Calculated properties

Compound & Space group & Case & Method & Remark & Result & lab value \\
\hline
SO₂ & P4₁2₁2, No. 92 & - & GGA-PBE & doubtful & unit cell dimension c 7.614 Å & - \\
RuCoNiSi₆ & Imm2, No. 44 & pressure: 16 GPa & GGA-PBE & - & calculated E_gap 0.0 eV & - \\
CsMnW₂O₈ & P1̄, No. 2 & - & r²SCAN & - & maximum atom-resolved spin moment 3.710 μB & - \\
Ba₃SnTi₂O₉ & P4/mmm, No. 123 & +0.5% (100) biaxial strain & r²SCAN+D3(BJ)-ATM & - & strain energy per atom 0.709 meV per atom; half-trace of the in-plane stress tensor (compression negative) 1.704 GPa & - \\
RhAsF & P3m1, No. 156 & pressure: 2 GPa & rev-vdW-DF2 & - & volume 16 Å3/atom & - \\
ordered Cd₀.₆₂₅Hg₀.₃₇₅S₀.₈₇₅Se₀.₁₂₅ & R3m, No. 160 & +3% [0001] uniaxial strain & LDA & - & strain energy per atom 4.440 meV per atom; σ (uniaxial, tension positive) 1.977 GPa & - \\
GeTiO₄ & P312, No. 149 & - & LAK & - & electron band mass 2.11 m0 & - \\
PbZrO3 & Amm2 & -2% uniaxial strain along [010] & GGA-PBEsol & - & electron band mass 0.34 m0 & - \\
Zn2Ge2AsP3 & C2 & at 1.5 GPa & GGA-PBE & - & volume 21 Å3/atom & - \\
ordered Ti₀.₂₅Zr₀.₅Hf₀.₂₅Si & Pmm2, No. 25 & - & PET-OMat-S (machine-learned potential) & - & volume 17 Å3/atom & - \\
PtPdF₈ & C2, No. 5 & - & GGA-PBE & - & volume 14 Å3/atom & - \\
rhombohedral Sb & R-3m & - & SevenNet-0 (machine-learned potential) & - & softest optical mode frequency at q = 0 (negative if unstable) 97.21 cm-1 & - \\
BaCa₂As₂ & Cmc2₁, No. 36 & - & GGA-PBEsol & - & volume 30 Å3/atom & - \\
α-Ta2C & P-3m1 & - & PET-MAD-S 1.6 (machine-learned potential) & without LO-TO splitting & ω_max(Γ) 608 cm-1 & - \\
AuGaSeTe & P3m1, No. 156 & - & GGA-PBEsol & - & volume 27 Å3/atom & - \\
CaZrMn₄Si₄ & C2/m, No. 12 & - & GGA-PBE & doubtful: it includes the strain energy of another functional's geometry & formation energy -0.5 eV atom⁻¹ & - \\
SnPtS₄ & C2/m, No. 12 & +1.5% (001) biaxial strain & optB88-vdW & - & strain energy per atom 3.081 meV per atom; half-trace of the in-plane stress tensor (compression negative) 1.478 GPa & - \\
LiRhPtBi & F4̄3m, No. 216 & - & GGA-PBE & doubtful: the average over energy may be far from the value at the Fermi level itself, and can even change the other way & near-Fermi-level density of states (DOS, window half-width ≈ 0.2 eV) 0.903 states/eV per atom & - \\
ordered Hf₀.₅Zr₀.₅Mo₂N₃ & P312, No. 149 & -1% (0001) biaxial strain & r²SCAN & - & lattice strain perpendicular to the (0001) planes 0.503 % & - \\
IrCu & P4/mmm, No. 123 & - & PW91 & - & formation energy 0.3 eV atom⁻¹ & - \\
BeSO₄ & F4̄3m, No. 216 & - & GGA-PBE & - & cell parameter a 7.134 Å; ρ 1.922 g/cc; average nearest-neighbor distance ⟨d_NN⟩ 1.496 Å & BeSO4 (tetragonal, I-4): density = 2.443 g/cm³ \\
ZrTiGe2Se8 & Immm & - & GGA-PBE & - & formation energy -0.5 eV atom⁻¹ & - \\
SnSe₂ & - & 2D sheet, biaxially strained in plane by +1% & HSE06@PBE & - & calculated E_gap 1.4 eV & - \\
ordered CuCd₀.₅Zn₀.₅O₂ & Pm, No. 6 & - & SevenNet-l3i5 (machine-learned potential) & - & G_Hill 15.16 GPa; Young's modulus (Voigt–Reuss–Hill average) 43.36 GPa; Poisson's ratio (Hill) 0.430; longitudinal sound speed in the polycrystalline material 4.615 km/s; speed of sound (shear waves, polycrystal) 1.612 km/s; Debye temperature from elastic constants 231.2 K & - \\